Computed values

RbLuO2 (space group R-3m, no. 166); r²SCAN; magnetization M 0.00 μB/atom
Ca2Pb7F18 (space group P42/mnm, no. 136); GGA-PBEsol; computed band gap 4.46 eV
AlIBr4 (space group C2/c, no. 15); rev-vdW-DF2; density ρ 4.02 g/cm³; E_hull (compound itself excluded from the hull) 34 meV atom⁻¹
Cs2LiNbO4 (space group Cmc21, no. 36); r²SCAN; density ρ 4.37 g/cm³; E_hull (compound itself excluded from the hull) -1 meV atom⁻¹; E_coh per atom 5.05 eV atom⁻¹